Computed values

Formula  Space group  System  Method  Remark  Result
SrCaPt2SiGe5  Amm2  -  r2SCAN  -  mean distance from Ca to its 18 nearest neighbours 3.401 Å
orthorhombic ordered Sc$_{0.75}$In$_{0.25}$N  #65  Zr at the Sc position ($\mathrm{Zr_{Sc}}$) (site 3 of 3), 1 out of 12  HSE06  doubtful: it includes the strain energy of another functional's geometry  substitution energy 0.60 eV
monoclinic Zn$_4$Ca$_3$  #12  In at the Zn position ($\mathrm{In_{Zn}}$) (8-fold site), 1 out of 20  SG4  doubtful: it includes the strain energy of another functional's geometry  substitution energy -0.46 eV
tetragonal ordered Sn$_{0.5}$Ge$_{0.25}$Si$_{0.25}$  #122  neutral antisite Ge on the Sn sublattice ($\mathrm{Ge_{Sn}}$), 32-atom cell, μ$_i$ = μ$_i$(pure element)  MS1  doubtful: it includes the strain energy of another functional's geometry  defect formation energy -0.03 eV
cubic Rh$_6$Sc$_2$B  #225  -  r2SCAN  -  energy of formation -0.82 eV/atom
tetragonal GaV$_5$Ge$_2$  #140  -  r2SCAN  -  energy of formation -0.39 eV/atom
KCO2H  Cmcm  -  HSE06  -  volume 14.3 Å³/atom
orthorhombic ScTeCl  #59  -  r2SCAN+D3(BJ)  -  volume 28.5 Å³/atom
orthorhombic CuAgLi$_5$  #44  -  PBEsol  -  density of states within about 0.4 eV of the Fermi level 0.359 states/eV per atom
tetragonal MnTl$_2$NaCl$_6$  #87  Pb at the Na position ($\mathrm{Pb_{Na}}$), 1 out of 5  PBEsol  -  calculated widest gap near the Fermi level 0.601 eV; calculated gap between filled and empty levels 0.000 eV
Heusler Co2MnGa  Fm-3m  Pt substituting for Ga, 1 in 8  r2SCAN  -  lattice constant a 5.727 Å; mean distance from the doped site to its 8 nearest neighbours 2.486 Å; change in volume per atom 2.622 %
tetragonal Ga$_3$Ni$_2$Mn  #123  (110) surface plane, 3.9 Å thick film  PBEsol  doubtful  net moment 0.59 μB/atom